Calculated properties

an unsupported 8-cation-layer Hf₀.₅Zr₀.₅O₂ (001) slab cleaved from the tetragonal P42/nmc phase (indices in the a, b, c = 3.6, 3.6, 5.2 Å setting, Hf/Zr alternating plane by plane, after adsorption of 2 H₂O per side per 26 Å² cell) was studied in LDA on r2SCAN+rVV10 geometries (remark: not checked against measurements; it may have no barrier to the lower form; only metastable), where its energy relative to the bulk monoclinic (P21/c) phase and free H2O at 0 K equals -15.5 meV per cation.